Compound	Method	Remark	Result
MoSe₂(0001) covered by SrGd₂O₄(100)	r2SCAN+rVV10	-	work of separation 0.406 J/m²; shortest distance across 3.21 Å; interface dipole -0.528 eV
InTe(100) covered by Fe(100)	r2SCAN+rVV10	-	work of separation 1.67 J/m²; shortest distance across 2.62 Å; contact potential -0.438 eV
Cu(110) covered by TiGa₃(112), coincidence cell 2	r2SCAN+rVV10	-	work of separation 2.97 J/m²; shortest distance across 2.36 Å; contact potential -0.402 eV
Fm-3m MgO(100) on I-4 Cu2ZnSnSe4(100)	r2SCAN+rVV10	-	work of separation 0.206 J/m²; shortest distance across 2.97 Å; interface dipole 0.0150 eV
PdSe₂(001) covered by Re(101̄0)	r2SCAN+rVV10	this method failed a lab check: work of separation	work of separation 2.61 J/m²
rhombohedral Al₂O₃(0001) covered by CaAgP(101̄0)	r2SCAN+rVV10	-	work of separation 1.83 J/m²; shortest distance across 2.28 Å; interface dipole 0.0260 eV
InSe(0001) [P6̄m2] covered by SnSe(010) [Cmcm]	r2SCAN+rVV10	-	work of separation 0.308 J/m²; shortest distance across 3.39 Å; interface dipole -0.118 eV
monoclinic BiVO₄(110) covered by Ca₂SiO₄(110)	r2SCAN+rVV10	-	work of separation 1.15 J/m²; shortest distance across 2.19 Å; interface dipole -2.27 eV
CdO(100) covered by YTaO₄(111̄)	r2SCAN+rVV10	-	work of separation 1.20 J/m²; shortest distance across 2.03 Å; interface dipole 1.75 eV
Cmcm NiB(110) on P-31m Ta2N(10-10), fit 2	r2SCAN+rVV10	-	work of separation 3.76 J/m²; shortest distance across 1.92 Å; contact potential 0.626 eV
Ia-3 Gd2O3(110) on Fm-3m CaF2(110)	r2SCAN+rVV10	-	work of separation 1.99 J/m²; shortest distance across 2.21 Å; interface dipole -0.0322 eV
orthorhombic perovskite BaTiO₃(100) covered by SrO₂(001)	r2SCAN+rVV10	-	work of separation 0.743 J/m²; shortest distance across 1.97 Å; interface dipole -0.663 eV
KInTe₂(100) covered by hexagonal BN(0001)	r2SCAN+rVV10	-	work of separation 0.182 J/m²; shortest distance across 3.60 Å; interface dipole -0.191 eV
Ge₂As₂Te₅(0001) covered by BaMg₂Bi₂(0001)	r2SCAN+rVV10	-	work of separation 0.516 J/m²; shortest distance across 2.94 Å; interface dipole -0.481 eV
BaMgF₄(010) covered by cubic CdS(110), coincidence cell 2	r2SCAN+rVV10	-	work of separation 0.288 J/m²; shortest distance across 2.44 Å; interface dipole 0.626 eV
CuGaS₂(110) covered by Rb₂TeCl₆(110)	r2SCAN+rVV10	-	work of separation 0.300 J/m²; shortest distance across 2.41 Å; interface dipole -1.05 eV
MgAl₂Se₄(0001) covered by ZrSe₂(0001)	r2SCAN+rVV10	-	work of separation 0.271 J/m²; shortest distance across 3.87 Å; interface dipole 0.200 eV
TiN(100) covered by Ir(100)	r2SCAN+rVV10	-	work of separation 3.24 J/m²; shortest distance across 2.05 Å; contact potential 2.95 eV
Fm-3m VN(100) on R-3m CuInO2(11-20)	r2SCAN+rVV10	this method failed a lab check: work of separation	work of separation 1.21 J/m²
bilayer SbS2	r2SCAN+rVV10	this method failed a lab check: work of separation	work of separation 0.321 J/m²
WSe₂(0001) covered by Ba₂BiSbO₆(112̄0)	r2SCAN+rVV10	-	work of separation 0.345 J/m²; shortest distance across 2.92 Å; interface dipole -0.0598 eV
MgF₂(110) covered by MgPdF₆(213̄2̄)	r2SCAN+rVV10	-	work of separation 0.853 J/m²; shortest distance across 1.91 Å; interface dipole -0.325 eV
Fd-3m Bi2Ru2O7(111) on Fm-3m CoSi2(111)	r2SCAN+rVV10	-	work of separation 3.06 J/m²; shortest distance across 1.65 Å; contact potential 0.277 eV
AgCuS(100) covered by Ca(111)	r2SCAN+rVV10	this method failed a lab check: work of separation	work of separation 3.71 J/m²
Cu(100) covered by PrPt₂(100), coincidence cell 2	r2SCAN+rVV10	-	work of separation 2.84 J/m²; shortest distance across 2.48 Å; contact potential -0.315 eV
Si(110) covered by LaTaO₄(001), coincidence cell 2	r2SCAN+rVV10	-	work of separation 1.28 J/m²; shortest distance across 1.66 Å; interface dipole -1.78 eV
HgCdTe₂(001) [zincblende (100)] covered by ZrN(100)	r2SCAN+rVV10	this method failed a lab check: work of separation	work of separation 1.16 J/m²
Y₅Si₃(101̄0) covered by Sn(110)	r2SCAN+rVV10	-	work of separation 2.33 J/m²; shortest distance across 2.69 Å; contact potential 1.57 eV
F-43m CdSe(110) on Fm-3m MgO(100)	r2SCAN+rVV10	-	work of separation 0.348 J/m²; shortest distance across 2.42 Å; interface dipole 0.948 eV
PdS₂(001) covered by Au(110)	r2SCAN+rVV10	this method failed a lab check: work of separation	work of separation 0.918 J/m²
Pnma TlAgTe(001) on F-43m GaN(110)	r2SCAN+rVV10	-	work of separation 0.890 J/m²; shortest distance across 2.18 Å; interface dipole -0.0211 eV
Au(111) covered by Ti₅Al₂C₃(0001)	r2SCAN+rVV10	-	work of separation 4.26 J/m²; shortest distance across 2.63 Å; contact potential -0.388 eV